DFT results

Crystal	Space group	Theory	Result
Hf-Fe-Co compound Hf2FeCo	No. 123	r2SCAN	imaginary dielectric function ε2 (interband only) at 3 eV 19; imaginary dielectric function ε2 (interband only) at 5 eV 11
AgIn2Ga9	P4/mmm	r2SCAN	imaginary dielectric function ε2 (interband only) at 0.5 eV 228; imaginary dielectric function ε2 (interband only) at 0.75 eV 115; imaginary dielectric function ε2 (interband only) at 1 eV 68; imaginary dielectric function ε2 (interband only) at 1.25 eV 45; imaginary dielectric function ε2 (interband only) at 1.5 eV 43; imaginary dielectric function ε2 (interband only) at 2 eV 21
La4Au2N (lanthanum gold nitride)	No. 139	r2SCAN	imaginary dielectric function ε2 (interband only) at 0.5 eV 42; imaginary dielectric function ε2 (interband only) at 0.75 eV 23; imaginary dielectric function ε2 (interband only) at 1 eV 25; imaginary dielectric function ε2 (interband only) at 1.25 eV 18; imaginary dielectric function ε2 (interband only) at 1.5 eV 14; imaginary dielectric function ε2 (interband only) at 2 eV 17
ErRu2Si2 (erbium ruthenium silicide)	No. 139	r2SCAN	imaginary dielectric function ε2 (interband only) at 0.5 eV 37; imaginary dielectric function ε2 (interband only) at 0.75 eV 31; imaginary dielectric function ε2 (interband only) at 1 eV 22; imaginary dielectric function ε2 (interband only) at 1.25 eV 16; imaginary dielectric function ε2 (interband only) at 1.5 eV 9.6; imaginary dielectric function ε2 (interband only) at 2 eV 15
Mg3Pt12Si (magnesium platinum silicide)	No. 123	r2SCAN	imaginary dielectric function ε2 (interband only) at 3 eV 14; imaginary dielectric function ε2 (interband only) at 5 eV 6.3
Y-Ti-Bi compound YTi3Bi4	No. 69	r2SCAN	imaginary dielectric function ε2 (interband only) at 3 eV 16; imaginary dielectric function ε2 (interband only) at 5 eV 10
Ca-Ni-Sn compound CaNi2Sn2	No. 12	r2SCAN	imaginary dielectric function ε2 (interband only) at 3 eV 11; imaginary dielectric function ε2 (interband only) at 5 eV 7.6
Fe3RhO (iron rhodium oxide)	No. 221	r2SCAN	imaginary dielectric function ε2 (interband only) at 3 eV 13; imaginary dielectric function ε2 (interband only) at 5 eV 6.5
Zr-Zn-Ga compound Zr4ZnGa	No. 97	r2SCAN	imaginary dielectric function ε2 (interband only) at 0.5 eV 114; imaginary dielectric function ε2 (interband only) at 0.75 eV 63; imaginary dielectric function ε2 (interband only) at 1 eV 38; imaginary dielectric function ε2 (interband only) at 1.25 eV 35; imaginary dielectric function ε2 (interband only) at 1.5 eV 26; imaginary dielectric function ε2 (interband only) at 2 eV 23
LaYC4 (lanthanum yttrium carbide)	No. 12	r2SCAN	imaginary dielectric function ε2 (interband only) at 3 eV 1.4; imaginary dielectric function ε2 (interband only) at 5 eV 2.2
La-Ni-Sn compound LaNi4Sn12	No. 204	r2SCAN	imaginary dielectric function ε2 (interband only) at 0.5 eV 111; imaginary dielectric function ε2 (interband only) at 0.75 eV 59; imaginary dielectric function ε2 (interband only) at 1 eV 50; imaginary dielectric function ε2 (interband only) at 1.25 eV 46; imaginary dielectric function ε2 (interband only) at 1.5 eV 38; imaginary dielectric function ε2 (interband only) at 2 eV 32
MgHf5Ru6	Immm	r2SCAN	imaginary dielectric function ε2 (interband only) at 3 eV 17; imaginary dielectric function ε2 (interband only) at 5 eV 14
Sc-Co-Sn compound Sc2CoSn6	No. 65	r2SCAN	imaginary dielectric function ε2 (interband only) at 3 eV 20; imaginary dielectric function ε2 (interband only) at 5 eV 9.8
Co-Ir-Pd compound CoIr2Pd	No. 166	r2SCAN	imaginary dielectric function ε2 (interband only) at 3 eV 14; imaginary dielectric function ε2 (interband only) at 5 eV 5.5
Rh-Ir-Pt compound Rh2Ir7Pt	No. 2	r2SCAN	imaginary dielectric function ε2 (interband only) at 3 eV 17; imaginary dielectric function ε2 (interband only) at 5 eV 4.8
Zr-Nb-Sn compound Zr2NbSn	No. 123	r2SCAN	imaginary dielectric function ε2 (interband only) at 0.5 eV 48; imaginary dielectric function ε2 (interband only) at 0.75 eV 41; imaginary dielectric function ε2 (interband only) at 1 eV 31; imaginary dielectric function ε2 (interband only) at 1.25 eV 34; imaginary dielectric function ε2 (interband only) at 1.5 eV 28; imaginary dielectric function ε2 (interband only) at 2 eV 22
Ti2Ta2VB6	Cmmm	r2SCAN	imaginary dielectric function ε2 (interband only) at 0.5 eV 62; imaginary dielectric function ε2 (interband only) at 0.75 eV 46; imaginary dielectric function ε2 (interband only) at 1 eV 38; imaginary dielectric function ε2 (interband only) at 1.25 eV 34; imaginary dielectric function ε2 (interband only) at 1.5 eV 25; imaginary dielectric function ε2 (interband only) at 2 eV 19
YSc4Sb5 (yttrium scandium antimonide)	No. 71	r2SCAN+rVV10	imaginary dielectric function ε2 (interband only) at 0.5 eV 4.1; imaginary dielectric function ε2 (interband only) at 0.75 eV 2.9; imaginary dielectric function ε2 (interband only) at 1 eV 13; imaginary dielectric function ε2 (interband only) at 1.25 eV 17; imaginary dielectric function ε2 (interband only) at 1.5 eV 17; imaginary dielectric function ε2 (interband only) at 2 eV 15
Ca-Ni-Zn-Ga compound Ca2NiZn4Ga3	No. 115	r2SCAN	imaginary dielectric function ε2 (interband only) at 0.5 eV 77; imaginary dielectric function ε2 (interband only) at 0.75 eV 51; imaginary dielectric function ε2 (interband only) at 1 eV 35; imaginary dielectric function ε2 (interband only) at 1.25 eV 24; imaginary dielectric function ε2 (interband only) at 1.5 eV 23; imaginary dielectric function ε2 (interband only) at 2 eV 15
Ba-Y-Ni-Ga compound BaY2Ni4Ga2	No. 12	r2SCAN	imaginary dielectric function ε2 (interband only) at 3 eV 10; imaginary dielectric function ε2 (interband only) at 5 eV 5.8
CrB-type ScGa	-	r2SCAN	imaginary dielectric function ε2 (interband only) at 3 eV 9.9; imaginary dielectric function ε2 (interband only) at 5 eV 10
Pd-Au-Zn compound PdAu6Zn2	No. 12	r2SCAN	imaginary dielectric function ε2 (interband only) at 0.5 eV 71; imaginary dielectric function ε2 (interband only) at 0.75 eV 35; imaginary dielectric function ε2 (interband only) at 1 eV 23; imaginary dielectric function ε2 (interband only) at 1.25 eV 20; imaginary dielectric function ε2 (interband only) at 1.5 eV 14; imaginary dielectric function ε2 (interband only) at 2 eV 13
BaPdZnSn2	P4/nmm	r2SCAN	imaginary dielectric function ε2 (interband only) at 3 eV 11; imaginary dielectric function ε2 (interband only) at 5 eV 6.3
RhGaGe (rhodium gallium germanide)	No. 216	r2SCAN	imaginary dielectric function ε2 (interband only) at 0.5 eV 36; imaginary dielectric function ε2 (interband only) at 0.75 eV 25; imaginary dielectric function ε2 (interband only) at 1 eV 16; imaginary dielectric function ε2 (interband only) at 1.25 eV 11; imaginary dielectric function ε2 (interband only) at 1.5 eV 10; imaginary dielectric function ε2 (interband only) at 2 eV 8.1